Simulation summary

transition-state theory on rev-vdW-DF2//r2SCAN+rVV10 run on bare amorphous HfO2 substrate, reaction Ru(tmm)(CO)3 → Ru(tmm)(CO)2* + CO (Ru(tmm)(CO)3 = tricarbonyl(trimethylenemethane)ruthenium) at a full inhibitor layer of aniline (bound by aniline → C6H6N* + H*; 1.7 per nm²), less one molecule per cell,, in-plane cell area 1.19 nm², pressure of the gas 10 Pa (remark: not checked against measurements; one patch of a glass that a learned potential made; the reference layer relaxed to a lower form; with estimated vibrations) finished: activation energy of the reaction from the adsorbed state, from the local Arrhenius slope at 250 °C = 1.51 eV, log10(k/s⁻¹) from the adsorbed state at 250 °C = -1.4, lg(k_rev/s⁻¹), T = 250 °C = 8.6, −k_B d ln k_des/d(1/T) of the gaseous product at 250 °C = 0.31 eV, log10[k_des(product) (s⁻¹)] at 250 °C = 12.0, log10 of the reaction probability at 250 °C = -11.6